Computed values

Q: What does r²SCAN molecular dynamics give for a struck Ga lattice atom in GaN (gallium(III) nitride) (P6₃mc) (wurtzite, PKA bonded to 4 N, 192-atom supercell at 0 K, recoil direction [0.91 -0.22 -0.69 -1], 48° from the direction to a bonded neighbor, impact parameter 0.9 Å with the N atom 4.5 Å ahead, single trajectory at a PKA energy of 29.7 eV)?
A: The number of vacant Ga sites left is 1, the number of vacant N sites left is 0.00, the number of atoms left out of place (interstitial, shifted or on another element's site) is 1, the number of atoms that took a like atom's site is 0.00 and the final distance of the struck atom from its site is 4.3 Å.

Q: What does r²SCAN with a full core hole give for an O atom (neighbours Ga at 1.82 Å (which has 4 O), Ga at 1.90 Å (5 O), Ga at 1.92 Å (5 O)) in a-InGaO (In:Ga = 1:5) (pristine, quenched model 8, 1 eV broadening, energies calibrated against the measured ZnO peak) (remark: such values missed their lab check; a learned potential made the glass)?
A: The onset of the O K-edge absorption (where the cross-section reaches 0.25 Mb) is 532.82 eV, the centroid of the O K-edge absorption (over 528 to 548 eV) is 539.14 eV, the peak energy of the O K-edge absorption (1st of 2 peaks) is 534.8 eV and the peak energy of the O K-edge absorption (2nd of 2 peaks) is 538.2 eV.

Task: estimate the HSE06-D3(BJ)//r²SCAN+rVV10 result for the reaction O-H* + Zr(NMe2)4 → O-Zr(NMe2)3* + HNMe2 (first ligand exchange) on hydroxylated monoclinic-phase ZrO₂ (-111), bridging OH site density 4.5 per nm² (surface cell area 1.33 nm²) (remark: r2SCAN+rVV10 missed its lab check on barriers; a higher saddle may lie on the way; a lower path may exist; the path ends above the lowest product, and the step's own rise may be far lower).
Answer: overall barrier (largest rise from any state to a later one, desorption included) 0.64 eV

Task: estimate the rev-vdW-DF2 result for the dissociation of adsorbed NH₃ into adsorbed NH₂ and H on C₂H₅-precovered Ru(0001) (5.9 C₂H₅ per nm²) (1.02 nm² surface supercell) (remark: not checked against measurements).
Answer: reaction energy (each species adsorbed separately) -0.12 eV

Q: What does HSE06-D3(BJ)//r²SCAN+rVV10 give for the reaction AlMe2* → AlMe* + Me* (further dissociation; following AlMe3 → AlMe2* + Me*; the grafted Al is bonded to three N and one Si of the surface) on bare β-Si3N4(0001) (1.50 nm² surface cell) (remark: a ligand had already left the adsorbed group, unlike in the equation; the starting fragment isn't quite the equation's)?
A: The theoretical gap of the thin slab with its surface states (before the step) is 3.35 eV, the highest occupied level of the slab (before the step, relative to vacuum) is -6.20 eV, the lowest unoccupied level of the slab (before the step, relative to vacuum) is -2.85 eV, the theoretical gap of the thin slab with its surface states (at the transition state) is 2.77 eV and the theoretical gap of the thin slab with its surface states (with the products adsorbed) is 1.97 eV.

Q: What does DFT-r2SCAN give for an O atom (bonded to 2 In and 1 Ga; 3.52 Å from the defect) at interstitial H (charge +1; as a hydroxyl; nearest metals Zn at 2.2 Å, In at 2.4 Å, In at 2.6 Å, Ga at 2.6 Å and In at 2.9 Å) in In-Ga-Zn oxide (amorphous, 3:1:1 metal atomic ratio) (remark: such values missed their lab check; a learned potential made the glass)?
A: The quadrupole coupling C_Q of ¹⁷O is 3.45 MHz and the field-gradient asymmetry η is 0.78.

Q: What does r²SCAN+rVV10 give for layered hexagonal phase of AlN containing magnesium at 8.33% and germanium at 8.33% of the cation sites, constrained to stay flat (0 GPa, Al₄₀Mg₄Ge₄N₄₈ quasirandom supercell, single configuration)?
A: The volume per cation site is 19.82 Å³ and the c/a ratio is 1.262.

Q: What does r²SCAN on HSE06 geometries give for a Tc atom occupying a Ga lattice site in monoclinic InGaZnO4 (P2/m) (Ga and Zn ordered in rows, charge 0, spin 2, about Cs symmetry, nucleus: Zn with 4 O at 1.97 to 2.03 Å, 3.14 Å from the atom with the most spin, mean of 2 alike)?
A: The quadrupole coupling eQVzz/h of ⁶⁷Zn is 9.88 MHz and the net spin on the atom (in its Voronoi cell) is 0.005 electrons.

Task: estimate the PBEsol on r²SCAN geometries result for an Mg atom inserted into amorphous WO₃ (Fermi level at the middle of the band gap) (remark: not checked against measurements; a learned potential made the glass).
Answer: most stable charge state 2 e

Q: What does DFT-r2SCAN give for an extra O atom in amorphous Ni55W45 (mean over cells, at the most stable site) (remark: a most stable site has a host atom moved to another place, and a lower one may have been missed; a learned potential made the glass)?
A: The distance from O to the nearest host atom is 2.05 Å and the coordination number of O is 5.

Q: What does B2GP-PLYP-D3(BJ)//ωB97X-D3(BJ) give for the gas-phase dissociation MnCp(CO)(CNMe) → MnCp(CO) + CNMe (CNMe: methyl isocyanide) (remark: not checked against measurements; a ground state's spin is unsure; spin-contaminated)?
A: The bond dissociation energy at 0 K is 1.29 eV.

Task: estimate the ωB97M-V/C-PCM//B3LYP-D4 result for the aqueous cleavage of the Ge-O bond of Ge(OH)3-OGe(OH)3 (a cluster model of GeO2) by HF2⁻ (2 further explicit waters, etchant at 1 mol/L, associative path) (remark: this method missed its lab check).
Answer: Gibbs energy barrier at 25 °C (largest rise from the reactants or any minimum reached first) 18.5 kJ/mol and log10 of the Eyring rate per bond in s⁻¹ (25 °C, 1 mol/L of etchant) 9.6

Task: estimate the DFT-r2SCAN result for an O atom (bonded to 2 In and 2 Zn; 2.97 Å from the defect) at an O vacancy holding two H (charge +2; as one H on metal and a hydroxyl; the missing O was bonded to 3 In and 1 Zn; nearest metals In at 2.1 Å, In at 2.1 Å, Zn at 2.5 Å, In at 2.6 Å and Zn at 3.2 Å) in amorphous In-Ga-Zn oxide (In:Ga:Zn = 2:1:3) (remark: not checked against measurements; a learned potential made the glass; without the cell's charged background, about 0.2 eV higher per unit of positive charge; with the core hole its sign may differ).
Answer: initial-state O 1s binding-energy shift (relative to its element's mean in the defect-free film) 0.23 eV and initial-state O 1s binding-energy shift (relative to the same atom without the defect) 0.04 eV

Q: What does DFT (LDA) give for polar orthorhombic (Pca21) Hf0.25Zr0.75O2 with Ba on 3.12% of the cation sites and compensating vacancies on 1.56% of the O sites (stress-free, one quasi-random Zr24Hf7BaO63 cell, single domain, axis 1 the long one and 3 along the polarization as counted from fluorite) (remark: not checked against measurements)?
A: The piezoelectric constant d33 is -3.6 pm/V, the piezoelectric constant d31 is -0.5 pm/V, the piezoelectric constant d32 is -3.7 pm/V, the piezoelectric constant d15 is -1.9 pm/V, the piezoelectric constant d24 is 7.9 pm/V and the piezoelectric constant d33,f of a clamped film (along c) is -4.98 pm/V.

Q: What does DFT-r2SCAN give for a Zn atom (bonded to 5 O; 3.77 Å from the defect) at an O vacancy (charge 0; the missing O was bonded to 3 In; nearest metals In at 1.8 Å, In at 1.9 Å, In at 2.2 Å, Zn at 3.4 Å and Zn at 3.5 Å) in a-InZnO (In:Zn = 5:1) (remark: such values missed their lab check; a learned potential made the glass; it may ionize in a larger cell; includes a lasting rearrangement of the glass)?
A: The quadrupole coupling C_Q of ⁶⁷Zn is -20.7 MHz and the field-gradient asymmetry η is 0.35.

Task: estimate the PBEsol on HSE06 geometries result for Ge on Al's site next to a vacancy of Al in wurtzite AlN (P63mc) (charge +1, spin 3/2, about Cs symmetry, nucleus: Al with 4 N at 1.87 to 1.90 Å, 3.18 Å from the atom with the most spin, mean of 2 alike).
Answer: quadrupole coupling eQVzz/h of ²⁷Al 3.89 MHz and net spin on the atom (in its Voronoi cell) 0.002 electrons

Q: What does DFT-r2SCAN give for Cl at a vacancy of Al near Al on Cu's site in AlCu (C2/m) (replacing one 2a Cu atom, cell with β = 125°)?
A: The relaxation volume (240-site supercell) is 17.1 Å³ and the distance from the defect atom to the nearest Al atom is 2.27 Å.

Task: estimate the RPBE result for NbSi₂ (niobium disilicide) (P6₂22) (C40-type structure, fully relaxed shear deformation in the (11-20)[0001] system) (remark: past the first instability in r2SCAN).
Answer: true shear stress (at 21% shear strain) 21.0 GPa, true shear stress (at 21.4% shear strain) 20.9 GPa, true shear stress (at 21.9% shear strain) 20.1 GPa, true shear stress (at 22.8% shear strain) 9.46 GPa and true shear stress (at 24.5% shear strain) 7.36 GPa

Q: What does RPBE//r²SCAN+rVV10 give for the reaction 1/2 Cl2(g) → Cl(surface) on bare Au(111) following chlorine adsorption, 4.6 × 10¹⁴ cm⁻² Cl added (surface unit cell of 0.87 nm²) (remark: r2SCAN+rVV10 missed its lab check)?
A: The mean reaction energy (from zero up to this coverage) is -0.51 eV and the mean reaction energy (from 3.4 per nm² up to this coverage) is -0.48 eV.

Task: estimate the transition-state theory with Eckart tunneling on ωB97M-V//ωB97X-D3(BJ) result for the gas-phase reaction VOCl₃ + SiH₃N(CH₃)₂ → VO(N(CH₃)₂)Cl₂ + SiH₃Cl (remark: not checked against measurements).
Answer: log10 of the reaction probability per collision (100 °C, high-pressure limit) -10.0, log10 of the reaction probability per collision (200 °C, high-pressure limit) -9.4, log10 of the reaction probability per collision (300 °C, high-pressure limit) -8.9 and log10 of the reaction probability per collision (400 °C, high-pressure limit) -8.6

Q: What does PBEsol ΔSCF on r²SCAN+rVV10 geometries give for a C atom (bonded to 3 H and C; one of 3 alike) of intact adsorbed GaEt3 on pristine W(110) (surface coverage 0.88 nm⁻²) (remark: not checked against measurements; at best metastable, as a reacted form is lower)?
A: The core-level C 1s binding-energy shift (relative to C bonded to 3 H and C in gaseous GaEt3, after adding the adsorbate-free surface's work function) is -0.91 eV.

Q: What does PBEsol + non-self-consistent spin-orbit coupling on rescaled r²SCAN geometries give for PdSi (palladium monosilicide) (Pnma) (remark: not checked against measurements)?
A: The bulk ballistic conductance per area at 300 K (along [001]) is 0.462 ×10¹⁵ S/m².

Q: What does DFT-HSE06 give for wurtzite Zn0.67Mg0.33O with Sc on 12.5% of the cation sites and compensating vacancies on 6.25% of the cation sites (stress-free, one quasi-random Zn23Mg16Sc6O48 cell) (remark: not checked against measurements)?
A: The static permittivity perpendicular to c (at fixed strain) is 7.39 and the static permittivity along c (at fixed strain) is 10.98.

Q: What does PBE0-D3(BJ)/SMD//B3LYP-D4 give for the In-O bond-breaking reaction in aqueous etching of In silicate by the F⁻ ion (cluster model In(OH)₂(H₂O)-OSi(OH)₃) (extra explicit waters: 3, etchant: 1 M, path: new group binds to the metal first) (remark: this method missed its lab check; includes the metal's uptake of water; the metal may hold too few waters; forms with a further bridge, which can be much lower, were left out)?
A: The Gibbs energy of the reactant complex relative to the separated reactants (25 °C) is -13.4 kJ/mol, the Gibbs energy of the first transition state relative to the separated reactants (In-F forms, 25 °C) is -3.6 kJ/mol and the Gibbs energy of the second transition state relative to the separated reactants (2 H transfers, 25 °C) is -5.5 kJ/mol.

Task: estimate the DFT-HSE06 result for B on N's site in BN (F-43m) (net spin 1 μB at charge -1 and 0 μB at charge -2) (remark: such values missed their lab check).
Answer: emission width at 0 K (electron capture at charge -1) 0.74 eV

Q: What does PBE0-D3(BJ)//ωB97X-D3(BJ) give for the product complex of the gas-phase protolysis Pt(CH3)3Cp + HCOOH → Pt(HCOO)(CH3)3 + CpH (multiplicity = 1) (remark: not checked against measurements)?
A: The enthalpy at 298 K relative to the separated reactants is -18.3 kJ/mol.

Task: estimate the DFT-r2SCAN result for Al on Si's site next to N on Si's site in diamond cubic Si (Fd-3m) (charge -1, Cs symmetry, atom: the defect's Al, with 1 N and 3 Si as neighbours).
Answer: on-site force constant (stiffest axis, with all other atoms held) 13.4 eV/Å², on-site force constant (middle axis, with all other atoms held) 9.78 eV/Å² and on-site force constant (softest axis, with all other atoms held) 9.63 eV/Å²

Q: What does r²SCAN+rVV10 give for an isolated Na adatom on the bare InP(110) surface?
A: The distance to the nearest P atom (at its lowest site) is 2.89 Å, the height above the clean surface's outermost atom (at its lowest site) is 1.19 Å, the Bader charge (at its lowest site) is 0.84 e and the magnitude of its Hirshfeld spin moment (at its lowest site) is 0.14 μB.

Task: estimate the r²SCAN+rVV10//rev-vdW-DF2 result for the reaction Ni(CH2CHCH2)(Cp)* + H* → Ni(CH2CHCH2)* + CpH* on Ni/Si-terminated NiSi(010) (axes b < a < c) (remark: the same calculation in rev-vdW-DF2 missed its lab check; the saddle is only one stage's, and another may be higher; DFT didn't follow the whole path).
Answer: activation barrier from the separately adsorbed reactants 1.30 eV

Q: What does TASK give for a V_O–2H complex near the Al₂O₃/As-terminated In₀.₅Ga₀.₅As(001) interface (1.0 Å deep in a-Al₂O₃ from interface 1 (top As-terminated (001) surface of In₀.₅Ga₀.₅As)) (remark: one site in one model; one charge is only metastable; the passivant doesn't stay bonded at the defect; includes a wider rearrangement of the stack; the same calculation in HSE06 missed its lab check)?
A: The transition level above valence band of In0.5Ga0.5As (+2/0) is -1.21 eV.

Q: What does DFT-r2SCAN give for substitutional Mg on an Ga site near the amorphous HfO₂/amorphous InGa₃Zn₂O₈ interface (at a depth of 0.5 Å in amorphous InGa₃Zn₂O₈ from interface 2, 4-fold coordinated by O) (remark: one site in one model; a metastable level in HSE06; the same calculation in HSE06 missed its lab check)?
A: The transition level above valence band of amorphous InGa3Zn2O8 (0/-1) is 0.24 eV.

Q: What does PBEsol ΔSCF on r²SCAN+rVV10 geometries give for a C atom (bonded to 2 H, N and C; C-N 1.46 Å, C-C 1.53 Å; one of 3 alike) of intact adsorbed Hf(NEtMe)4 on α-cristobalite SiO2(101) with 4.9 F per nm² (coverage 0.61 per nm²) (remark: not checked against measurements)?
A: The core-level C 1s binding-energy shift (relative to C bonded to 2 H, N and C in gaseous Hf(NEtMe)4) is 0.49 eV.